Computed values

DFT (r2SCAN) predicts that orthorhombic AsHoSe [Pnma] has a phonon band center of 136 1/cm, a first-moment Debye temperature of 261 K, a max. phononic bandgap width of 0 1/cm, a vibrational energy at 0 K of 25.3 meV atom⁻¹ and a mass-specific isochoric heat capacity at 298 K of 0.226 J/g·K.
DFT (r2SCAN) gives Ruddlesden-Popper Sr2HfO4 [I4/mmm] a high-frequency dielectric constant of 3.80, a lattice contribution to the permittivity ε_latt of 62.5, a refr. index of 1.95, a linear birefringence of 0.022, a below-gap reflectance of 0.103 and an α_el of 12.3 Å³ per formula unit.